Computed values

| Compound | Symmetry | Case | Method | Remark | Result |
|---|---|---|---|---|---|
| triniobium aluminide | Pm$\bar{3}$n | free-standing [111] nanowire (d = 0.63 nm), 16 atoms per unit cell, composition Al$_{4}$Nb$_{12}$ | PBEsol on rescaled r2SCAN geometries | partly reconstructed from the ideal cut; functionals differ widely on its moments; its moments gain little, and may vanish with more k-points | smearing-broadened DOS(E$_{F}$) for an in-gap Fermi level 0.380 states/(eV atom) |
| rhenium | P6$_{3}$/mmc | free-standing [0001] nanowire (d = 0.46 nm), 5 atoms in one repeat length | PBEsol on rescaled r2SCAN geometries | the relaxation wasn't fully converged | electronic density of states at the Fermi energy, N(E$_{F}$) 1.18 states/(eV atom) |